DFT results

epsilon-Fe2N | r2SCAN meta-GGA | ε″ (interband, 3 eV): 13 | ε″ (interband, 5 eV): 7.2
Zr4Zn2In5 [P2/m] | r2SCAN meta-GGA | ε″ (interband, 0.5 eV): 47 | ε″ (interband, 0.75 eV): 34 | ε″ (interband, 1 eV): 32 | ε″ (interband, 1.25 eV): 29 | ε″ (interband, 1.5 eV): 28 | ε″ (interband, 2 eV): 22
TaNb6Pd [I4/mmm] | r2SCAN meta-GGA | ε″ (interband, 3 eV): 13 | ε″ (interband, 5 eV): 15
SrCoB [P4/nmm] | r²SCAN+rVV10 | ε″ (interband, 3 eV): 5.5 | ε″ (interband, 5 eV): 3.6
Ca2IrAu3Ga4 [P-4m2] | r2SCAN meta-GGA | ε″ (interband, 3 eV): 7.4 | ε″ (interband, 5 eV): 6.4
Cu5Ga [R32] | r2SCAN meta-GGA | ε″ (interband, 3 eV): 7.2 | ε″ (interband, 5 eV): 6.8
Sc2AgGa3 [P3m1] | r2SCAN meta-GGA | ε″ (interband, 0.5 eV): 9.2 | ε″ (interband, 0.75 eV): 20 | ε″ (interband, 1 eV): 24 | ε″ (interband, 1.25 eV): 32 | ε″ (interband, 1.5 eV): 32 | ε″ (interband, 2 eV): 25
W3Rh2Ir3 [Immm] | r2SCAN meta-GGA | ε″ (interband, 3 eV): 27 | ε″ (interband, 5 eV): 12